DFT results

compound; space group; functional; near-Fermi-level density of states (DOS, window half-width ≈ 0.4 eV) [states/eV per atom]
trigonal W₂VSi₃C₆; P3m1, No. 156; SCAN; 0.383